First-principles data

PBEsol on HSE06 geometries run on cubic diamond (carbon), iron substitutional (Fe_C), charge -1, spin 1/2, about C3v symmetry, nucleus: Fe with 4 C at 1.75 Å, part of the defect and with the most spin (remark: transition-metal guests' couplings missed their lab check; the orbital term is left out, and may be large) finished: isotropic ⁵⁷Fe hyperfine coupling constant A_iso = 1.92 MHz, ⁵⁷Fe dipolar hyperfine parameter A_dip (A∥ = A_iso + 2A_dip) = 19.8 MHz
r²SCAN ΔSCF on r²SCAN+rVV10 geometries run on clean Mo(110), Si atom (in C8H21N2Si; bonded to H and 2 N, and to 4 Mo of the surface) of reacted SiH2(NHtBu)2 (split into C8H21N2Si (on Mo) and H (on Mo)), at a coverage of 0.65/nm² (remark: its lab check passed, but had no case like this; other products may be lower) finished: Si 2p3/2 BE (vs. EF, one-point calibration to experiment) = 100.20 eV